* polar orthorhombic (Pca21) HfO2 with Gd on 6.25% of the cation sites and compensating vacancies on 1.56% of the O sites, (001) film at +1% biaxial strain, one quasi-random Hf30Gd2O63 cell, lowest unconstrained path found for polarization reversal in 32 formula units: PBEsol (remark: not checked against measurements; the path passes a structure below both polar states) switching barrier 19.8 meV per formula unit
* Ga-substituted wurtzite Zn0.67Mg0.33O (cation-site fraction 4.17%) with compensating cation vacancies (cation-site fraction 2.08%), zero external stress, single Zn29Mg16Ga2O48 SQS cell, concerted ferroelectric switching via layered hexagonal geometry: r2SCAN (remark: not checked against measurements) switching barrier 46.4 meV per formula unit, energy of the reversed state relative to the start, with the dopants left in place -1.6 meV per formula unit
* polar orthorhombic (Pca21) ZrO2 with N on 1.56% of the anion sites and Cl on 1.56% of the anion sites, stress-free, Zr32O62NCl cell, uniform polarization reversal with oxygen crossing the cation planes, through Pbcm: r²SCAN+rVV10 (remark: not checked against measurements) switching barrier 117.8 meV per formula unit, energy of the reversed state relative to the start, with the dopants left in place 4.2 meV per formula unit, spontaneous polarization (half the charge switched along c) 64.3 μC/cm²
* anion-doped polar o-Hf0.5Zr0.5O2 with 3.12% of the anion sites occupied by N and 1.56% of the O sites vacant as charge compensation, (001) thin film, in-plane biaxial strain -2%, one Hf16Zr16O61N2 quasirandom supercell, homogeneous ferroelectric switching along the Pbcm path in which O²⁻ penetrates the cation planes: r2SCAN (remark: not checked against measurements) switching barrier 150.3 meV per formula unit, energy of the reversed state relative to the start, with the dopants left in place 18.7 meV per formula unit, spontaneous polarization (half the charge switched along c) 66.8 μC/cm²
* anion-doped polar o-HfO2 with 3.12% of the anion sites occupied by N and 1.56% of the O sites vacant as charge compensation, (001) film, 0% biaxial strain, Hf32O61N2 supercell, uniform polarization reversal via the tetragonal phase: r2SCAN (remark: not checked against measurements) switching barrier 75.6 meV per formula unit, energy of the reversed state relative to the start, with the dopants left in place 13.9 meV per formula unit, spontaneous polarization (half the charge switched along c) 48.5 μC/cm²
* V,N-codoped polar orthorhombic ZrO2 (Pca2₁) with V on 12.5% of cation sites and N on 6.25% of anion sites, zero stress, one Zr28V4O60N4 SQS supercell, coherent switching path through the t-phase: HSE06 on r²SCAN+rVV10 geometries (remark: not checked against measurements; the polar phase is strongly distorted; a more distorted form of the stress-free polar phase is lower) switching barrier 63.2 meV per formula unit
* lutetium-doped HfO2 in the polar Pca2_1 phase, Lu on 6.25% of cation sites with compensating V_O on 1.56% of O sites, (001) thin film, in-plane biaxial strain 0%, one Hf30Lu2O63 quasirandom supercell, homogeneous ferroelectric switching along the Pbcm path in which O²⁻ penetrates the cation planes: PBEsol (remark: not checked against measurements) switching barrier 171.1 meV per formula unit, energy of the reversed state relative to the start, with the dopants left in place 2.4 meV per formula unit, spontaneous polarization (half the charge switched along c) 67.0 μC/cm²
* polar orthorhombic (Pca21) ZrO2 with Sc on 6.25% of the cation sites and V on 6.25% of the cation sites, stress-free, one quasi-random Zr28Sc2V2O64 cell, uniform polarization reversal with oxygen crossing the cation planes, through Pbcm: PBEsol (remark: not checked against measurements) switching barrier 109.1 meV per formula unit, energy of the reversed state relative to the start, with the dopants left in place 3.1 meV per formula unit, spontaneous polarization (half the charge switched along c) 78.5 μC/cm²
* Hf0.5Zr0.5O2:Sn (Pca2₁, Sn on 6.25% of cation sites), (001) film under +2% biaxial strain, one quasirandom Hf15Zr15Sn2O64 supercell, lowest of the unconstrained polarization-reversal paths found, 32 f.u. reversed: r2SCAN (remark: not checked against measurements; the path passes a structure below both polar states; its saddle is one of uniform reversal) switching barrier 4.6 meV per formula unit
* La,H-codoped polar orthorhombic ZrO2 (Pca2₁) with La on 3.12% of cation sites and H on 1.56% of anion sites, zero stress, one Zr31LaO63H SQS supercell, coherent switching path through the t-phase: r²SCAN+rVV10 (remark: not checked against measurements) switching barrier 44.3 meV per formula unit, energy of the reversed state relative to the start, with the dopants left in place 12.2 meV per formula unit, spontaneous polarization (half the charge switched along c) 50.9 μC/cm²
* beryllium-doped HfO2 in the polar Pca2_1 phase, Be on 3.12% of cation sites with compensating V_O on 1.56% of O sites, biaxially strained (0%) (111) film, single Hf31BeO63 SQS, coherent polarization reversal by exchange of the polar and nonpolar spacer layers: r²SCAN+rVV10 (remark: not checked against measurements; another path to the same state is lower) switching barrier 93.7 meV per formula unit
* polar orthorhombic (Pca21) ZrO2 with Y on 12.5% of the cation sites and W on 6.25% of the cation sites, stress-free, single Zr26Y4W2O64 special quasirandom structure, collective polarization reversal through the Pbcm intermediate with oxygen crossing the cation planes: r2SCAN (remark: not checked against measurements) switching barrier 163.9 meV per formula unit, energy of the reversed state relative to the start, with the dopants left in place 1.4 meV per formula unit, spontaneous polarization (half the charge switched along c) 73.3 μC/cm²
* Pca21 HfO2 with N replacing 1.56% of the anions and H replacing 1.56% of the anions, σ = 0, Hf32O62NH cell, lowest unconstrained +P → −P path found for 32 f.u.: r²SCAN+rVV10 (remark: not checked against measurements) switching barrier 55.4 meV per formula unit
* polar orthorhombic (Pca21) HfO2 with Y on 6.25% of the cation sites and Nb on 6.25% of the cation sites, (001) film at 0% biaxial strain, one quasi-random Hf28Y2Nb2O64 cell, uniform polarization reversal through the tetragonal structure: r2SCAN (remark: not checked against measurements) switching barrier 65.2 meV per formula unit, energy of the reversed state relative to the start, with the dopants left in place -3.1 meV per formula unit, spontaneous polarization (half the charge switched along c) 51.4 μC/cm²
* polar orthorhombic (Pca21) ZrO2 with Ba on 6.25% of the cation sites and Nb on 12.5% of the cation sites, stress-free, one quasi-random Zr26Nb4Ba2O64 cell, uniform polarization reversal with oxygen crossing the cation planes, through Pbcm: HSE06 on r²SCAN+rVV10 geometries (remark: not checked against measurements) switching barrier 92.6 meV per formula unit
* polar orthorhombic (Pca21) ZrO2 with Sc on 3.12% of the cation sites and V on 3.12% of the cation sites, zero stress, one Zr30ScVO64 SQS supercell, coherent switching path through the t-phase: PBEsol (remark: not checked against measurements; probably an upper bound) switching barrier 27.2 meV per formula unit
* polar orthorhombic (Pca21) HfO2 with Al on 3.12% of the cation sites and V on 3.12% of the cation sites, no applied stress, one quasirandom Hf30AlVO64 supercell, lowest-energy route found for polarity inversion of 32 f.u., path unconstrained: LDA (remark: not checked against measurements) switching barrier 38.5 meV per formula unit
* Zr-substituted wurtzite Al0.75Sc0.25N (cation-site fraction 6.25%) with compensating cation vacancies (cation-site fraction 2.08%), (0001)-oriented film at -2% epitaxial strain, biaxial, one Al32Sc12Zr3N48 special quasirandom structure, uniform switching through the hexagonal layered (h-BN-type) phase: PBEsol (remark: not checked against measurements) switching barrier 276.5 meV per formula unit, energy of the reversed state relative to the start, with the dopants left in place 8.5 meV per formula unit, spontaneous polarization (half the charge switched along c) 113.5 μC/cm²
* polar orthorhombic (Pca21) ZrO2 with Sr on 3.12% of the cation sites and Nb on 6.25% of the cation sites, at zero stress, one Zr29Nb2SrO64 SQS realization, spatially uniform switching, roles of polar and spacer layers exchanged: r2SCAN (remark: not checked against measurements) switching barrier 31.4 meV per formula unit, energy of the reversed state relative to the start, with the dopants left in place -1.0 meV per formula unit, spontaneous polarization (half the charge switched along c) 51.2 μC/cm²
* anion-substituted WZ Al0.67Sc0.33N ([As] = 2.08% of anions), zero external stress, single Al32Sc16N47As SQS cell, concerted ferroelectric switching via layered hexagonal geometry: HSE06 on r²SCAN+rVV10 geometries (remark: not checked against measurements) switching barrier 126.5 meV per formula unit
* polar orthorhombic (Pca21) ZrO2 with La on 6.25% of the cation sites and Nb on 6.25% of the cation sites, (001) film at +2% biaxial strain, one quasi-random Zr28La2Nb2O64 cell, uniform polarization reversal through the tetragonal structure: PBEsol (remark: not checked against measurements; the tetragonal structure is no minimum here, so the path may pass by others) switching barrier 18.2 meV per formula unit, energy of the reversed state relative to the start, with the dopants left in place -5.6 meV per formula unit, spontaneous polarization (half the charge switched along c) 42.6 μC/cm²
* cation-deficient wurtzite AlN with 2.08% of cation sites vacant to compensate O on 6.25% of anion sites, (0001) film at +3% biaxial strain, Al47N45O3 cell, uniform polarization reversal through the layered hexagonal structure: LDA (remark: not checked against measurements) switching barrier 163.1 meV per formula unit, energy of the reversed state relative to the start, with the dopants left in place 0.0 meV per formula unit
* wz-AlN:Li,Si with 8.33% Li and 16.7% Si as percentages of all cation sites, zero external stress, single Al36Si8Li4N48 SQS cell, concerted ferroelectric switching via layered hexagonal geometry: r²SCAN+rVV10 (remark: not checked against measurements) switching barrier 258.9 meV per formula unit, energy of the reversed state relative to the start, with the dopants left in place -2.9 meV per formula unit, spontaneous polarization (half the charge switched along c) 139.6 μC/cm²
* wz-AlN:Ca,Ti with 8.33% Ca and 8.33% Ti as percentages of all cation sites, (0001) film under -3% biaxial strain, one quasirandom Al40Ca4Ti4N48 supercell, lowest of the unconstrained polarization-reversal paths found, 48 f.u. reversed: r²SCAN+rVV10 (remark: not checked against measurements) switching barrier 89.8 meV per formula unit
* orthorhombic Pca2₁ Hf0.5Zr0.5O2, film orientation (101), biaxial strain 0%, one Hf16Zr16O64 SQS, switching path: uniform, via tetragonal: r²SCAN+rVV10 (remark: not checked against measurements) switching barrier 63.6 meV per formula unit, spontaneous polarization (half the charge switched along c) 53.9 μC/cm², spontaneous polarization (normal to the film) 38.8 μC/cm²
* gallium-doped ZrO2 in the polar Pca2_1 phase, Ga on 6.25% of cation sites with compensating V_O on 1.56% of O sites, (001) thin film, in-plane biaxial strain +3%, one Zr30Ga2O63 quasirandom supercell, homogeneous ferroelectric switching along the Pbcm path in which O²⁻ penetrates the cation planes: HSE06 on r²SCAN+rVV10 geometries (remark: not checked against measurements; the polar phase is strongly distorted) switching barrier 211.7 meV per formula unit
* Al,Sc-codoped polar orthorhombic (Pca2_1) Hf0.5Zr0.5O2 with Al on 3.12% and Sc on 3.12% of the cation sites and compensating vacancies on 1.56% of the O sites, at zero stress, one Hf15Zr15AlScO63 SQS realization, spatially uniform switching, roles of polar and spacer layers exchanged: r²SCAN+rVV10 (remark: not checked against measurements; another path to the same state is lower) switching barrier 86.7 meV per formula unit
* polar orthorhombic (Pca21) Hf0.5Zr0.5O2 with Ba on 6.25% of the cation sites and compensating vacancies on 3.12% of the O sites, (001) film at -2% biaxial strain, one quasi-random Hf15Zr15Ba2O62 cell, uniform polarization reversal with oxygen crossing the cation planes, through Pbcm: r2SCAN (remark: not checked against measurements) switching barrier 119.6 meV per formula unit, energy of the reversed state relative to the start, with the dopants left in place -0.5 meV per formula unit, spontaneous polarization (half the charge switched along c) 59.2 μC/cm²
* anion-substituted WZ GaN ([P] = 4.17% of anions), mechanically free, Ga48P2N46 cell, homogeneous polarity inversion along the layered hexagonal pathway: r2SCAN (remark: not checked against measurements) switching barrier 513.6 meV per formula unit, energy of the reversed state relative to the start, with the dopants left in place 0.0 meV per formula unit, spontaneous polarization (half the charge switched along c) 131.0 μC/cm²
* polar orthorhombic (Pca21) HfO2 with Ba on 3.12% of the cation sites and Ta on 6.25% of the cation sites, no applied stress, one quasirandom Hf29Ta2BaO64 supercell, lowest-energy route found for polarity inversion of 32 f.u., path unconstrained: LDA (remark: not checked against measurements) switching barrier 51.0 meV per formula unit
* calcium-doped HfO2 in the polar Pca2_1 phase, Ca on 6.25% of cation sites with compensating V_O on 3.12% of O sites, biaxially strained (-2%) (001) film, single Hf30Ca2O62 SQS, coherent polarization reversal by exchange of the polar and nonpolar spacer layers: r²SCAN+rVV10 (remark: not checked against measurements) switching barrier 77.5 meV per formula unit, energy of the reversed state relative to the start, with the dopants left in place 55.3 meV per formula unit, spontaneous polarization (half the charge switched along c) 51.9 μC/cm²
* polar orthorhombic (Pca21) Hf0.5Zr0.5O2 with Ba on 6.25% of the cation sites and Ta on 12.5% of the cation sites, stress-free, single Hf13Zr13Ta4Ba2O64 special quasirandom structure, collective polarization reversal through the Pbcm intermediate with oxygen crossing the cation planes: HSE06 on r²SCAN+rVV10 geometries (remark: not checked against measurements) switching barrier 108.5 meV per formula unit